Calculated properties

r2SCAN+rVV10 predicts that Sn in dilute solid solution in hexagonal Sb₂Te (remark: it replaces Sb; with a chemical potential of 0.0 eV for the replaced atom) has an enthalpy of solution from the pure element of -0.55 eV.
r2SCAN+rVV10 predicts that a dilute Ni solute in HgTe (F-43m) (remark: it replaces Hg; with a chemical potential of -0.32 eV for the replaced atom) has an enthalpy of solution from the pure element of 0.39 eV.
DFT (r2SCAN) gives Ir in dilute solid solution in anti-CdI2-type Ag₂F (remark: it replaces Ag; with a chemical potential of -0.2 eV for the replaced atom) an enthalpy of solution from the pure element of 2.45 eV.
DFT (r2SCAN) gives Sr in dilute solid solution in Rh₂Al₅ (P6₃/mmc, #194) (remark: it replaces Al; with a chemical potential of -0.3 eV for the replaced atom) an enthalpy of solution from the pure element of 1.80 eV.
r2SCAN+rVV10 gives a dilute Cu solute in Bi3Se4 (R-3m) (remark: it replaces Se; with a chemical potential of -0.73 eV for the replaced atom) an enthalpy of solution from the pure element of -0.80 eV.
DFT (r2SCAN) gives Ba in dilute solid solution in L12 ScAl₃ (remark: it replaces Sc; with a chemical potential of -1.92 eV for the replaced atom) an enthalpy of solution from the pure element of 1.89 eV.
DFT (r2SCAN) predicts that S in dilute solid solution in orthorhombic Co₂Si (remark: it replaces Si; with a chemical potential of -0.96 eV for the replaced atom) has an enthalpy of solution from the pure element of 0.29 eV.
DFT (r2SCAN) predicts that a dilute Si solute in Nb3B3C (Cmcm) (remark: it replaces B; with a chemical potential of -0.56 eV for the replaced atom) has an enthalpy of solution from the pure element of 0.91 eV.
DFT (r2SCAN) predicts that Cu in dilute solid solution in CaIrZn₃ (P4/nmm, #129) (remark: it replaces Ir; with a chemical potential of -0.81 eV for the replaced atom) has an enthalpy of solution from the pure element of -0.05 eV.
DFT (r2SCAN) gives Si in dilute solid solution in SmRhSn (P6̄2m, #189) (remark: it replaces Sn; with a chemical potential of -1.19 eV for the replaced atom) an enthalpy of solution from the pure element of -1.09 eV.
DFT (r2SCAN) gives a dilute O-on-B substitution in cubic ScB₁₂ (remark: with a chemical potential of -0.02 eV for the replaced atom) an enthalpy of solution from the pure element of -0.20 eV.
DFT (r2SCAN) predicts that P in dilute solid solution in η-Mo₃Fe₃N (Fd3̄m, #227) (remark: it replaces Fe; with a chemical potential of 0.0 eV for the replaced atom) has an enthalpy of solution from the pure element of -1.67 eV.
DFT (r2SCAN) gives Ru in dilute solid solution in ErCu₄Al₈ (I4/mmm, #139) (remark: it replaces Cu; with a chemical potential of -0.63 eV for the replaced atom) an enthalpy of solution from the pure element of -2.47 eV.
r2SCAN+rVV10 gives In in dilute solid solution in La₃HfBi₅ (P6₃/mcm, #193) (remark: it replaces Bi; with a chemical potential of -0.48 eV for the replaced atom) an enthalpy of solution from the pure element of 0.39 eV.
DFT (r2SCAN) predicts that V in dilute solid solution in L10 FePt (P4/mmm, #123) (remark: it replaces Fe; with a chemical potential of -0.43 eV for the replaced atom) has an enthalpy of solution from the pure element of -1.39 eV.
DFT (r2SCAN) predicts that Ga in dilute solid solution in HfGe₂ (Cmcm, #63) (remark: it replaces Ge; with a chemical potential of -0.06 eV for the replaced atom) has an enthalpy of solution from the pure element of -0.42 eV.